First-principles data

r²SCAN gives Hf2ZrAg (P4/mmm) a ΔHf of -0.02 eV atom⁻¹.
HSE06 predicts that Nb2FeMn (Fm-3m) (remark: doubtful) has a lowest zone-center optical phonon frequency (negative if imaginary) of 155.5 cm^-1.
HSE06 gives VMo7 (P4/mmm) a ΔHf of -0.06 eV atom⁻¹.
r²SCAN gives rock-salt zinc oxide (+1.5% biaxial strain in the (110) plane, other dimensions held) a calculated direct gap Eg,dir of 2.611 eV. As measured, unstrained ZnO (P63mc) has a band gap of 3.2 eV (300 K).